Ti-site Cu (CuTi) in cubic perovskite SrTiO3 was studied in DD-RSH-CAM (remark: less sure for a partly filled d or f shell; this method missed its lab check), where its E(0/1-) - E_VBM equals 0.86 eV, its E_CBM - E(0/1-) equals 3.40 eV, its E(1-/2-) - E_VBM equals 1.29 eV and its E_CBM - E(1-/2-) equals 2.98 eV.
Within rev-vdW-DF2, the reaction ScCp2Cl(g) + 2 [AlCl3]2(g) + 7 H2(g) → Al3Sc(s) + AlCl(g) + 2 CpH(g) + 12 HCl(g) (remark: this method missed its lab check, putting depositions too far uphill) is found to have an electronic reaction energy ΔE_r of 17.36 eV, a ΔG at 200 °C with each gas at 1 bar of 13.62 eV, a ΔG at 300 °C with each gas at 1 bar of 12.84 eV and a ΔG at 400 °C with each gas at 1 bar of 12.08 eV.
Within a collision-limit estimate on CCSD(T)//PBE0-D3(BJ), the gas-phase reaction WF6(NH3) → WF6 + NH3 (remark: not checked against measurements; at the collision or kT/h limit) is found to have a log10(k∞,max/s⁻¹) at 300 °C of 13.1.
Within LAK with a full core hole on r2SCAN geometries, an O atom (neighbours Ga at 1.85 Å (which has 4 O), In at 2.07 Å (5 O), Zn at 2.07 Å (5 O)) in underdense amorphous InGaZnO4 of density 5.24 g/cm³ (non-defective cell, melt-quench realization 2, spectrum broadened by 1 eV, photon energies calibrated using the experimental ZnO peak) (remark: not checked against measurements; a learned potential made the glass) is found to have a σ_abs at the only O K-edge peak of 1.06 Mb.
Within RPBE ΔSCF on r2SCAN+rVV10 geometries, a Cl atom (bonded to Hf, and to 2 Co of the surface; one of 2 alike) of intact adsorbed HfCl4 on bare Co(0001) surface (coverage 1.19 × 10¹⁴ cm⁻²) (remark: its lab check passed, but had no case like this) is found to have a Cl 2p3/2 core-level binding energy relative to E_F (calibrated against one experimental peak) of 198.92 eV.
tetragonal (P42/nmc) HfO2 with Fe on 6.25% of the cation sites and compensating vacancies on 1.56% of the O sites (stress-free, one quasi-random Hf30Fe2O63 cell) was studied in DFT-PBEsol (remark: not checked against measurements; the tetragonal cell is distorted, and is tetragonal only on average), where its pseudocubic short-axis length equals 5.054 Å, its intermediate pseudocubic lattice constant equals 5.072 Å and its pseudocubic long-axis length equals 5.161 Å.
Se substitutional at the Pt site of freestanding single-layer 1T-PtSe2 was studied in dielectric-dependent range-separated hybrid r2SCAN (remark: such values missed their lab check), where its E(1+/0) - E_VBM equals 0.53 eV, its E_CBM - E(1+/0) equals 1.95 eV and its Fermi-level position of the +1/0 charge-state transition, with the vacuum level as zero equals -5.92 eV.
The band of the Si-Si stretch of Si bonded to two Cl and two Si (mixed with the symmetric Si-Cl stretch of Cl bonded to Si; the higher in wavenumber of 2 such; one mode per cell) at the reacting site after the step SiCl2(g) → SiCl2* (at the two atoms of one dimer (bare Si and bare Si)) on clean Si(001)-(2×1) surface (2.4 nm² per periodic cell) was studied in DFT-PBEsol (remark: the product may have lower forms), where its vibrational frequency in the harmonic approximation equals 576 cm^-1.
Within scalar-relativistic LDA, an isolated C⁰–As⁰ atom pair (zero of energy at infinitely separated atoms, lowest electronic state obtained) (remark: not checked against measurements) is found to have an energy relative to the separated atoms at R = 1.5 Å of -5.189 eV.
Within PBEsol ΔSCF on HSE06 geometries, a Si atom (bonded to 1 H at 1.69 Å and 4 Si at 2.34 to 2.49 Å; bonded to the added H; 7.8 Å into the Si from the interface) at interstitial H (charge -1; 8.9 Å into the Si from the interface) in a stack of Si(001)–SiO2 interface model 3 (remark: atoms' shifts narrowly missed their lab check; one small model of the interface; the frozen core made Si's shifts 12% too large in test molecules) is found to have a ΔE_B(Si 2p) referenced to the mean E_B inside the Si without the defect of -0.42 eV, an initial-state term of the Si 2p XPS chemical shift, measured from the mean peak position within the Si layer of the defect-free model of -0.44 eV and a Si 2p BE shift due to core-hole screening, relative to the mean line inside the Si in the absence of the defect of 0.02 eV.
a silicon dangling bond (three carbon neighbors) with added hydrogen near the interface between SiO2 and the polar faces of 4H-SiC (model 2) (Si-face (0001) 4H-SiC under study at interface 1 with SiO2, defect depth 0.8 Å in the 4H-SiC) was studied in DFT (r2SCAN) (remark: one site in one model; shallow levels aren't counted; a lower structure may be missing), where its stable charge state across the 4H-SiC band gap equals 0.00 e.
An O atom (bonded to 2 In and 1 Ga; 3.11 Å from the defect) at interstitial H (charge -1; as a hydroxyl; nearest metals In at 2.6 Å, In at 2.6 Å, In at 2.8 Å, Zn at 3.1 Å and In at 3.2 Å) in amorphous In-Ga-Zn oxide (In:Ga:Zn = 2:2:1) was studied in HSE06 on r2SCAN geometries (remark: such values missed their lab check; a learned potential made the glass; metals trap two of the electrons, and in HSE06 such forms are almost never as stable as charge +1; includes a lasting rearrangement of the glass), where its NQCC C_Q for ¹⁷O equals 3.65 MHz.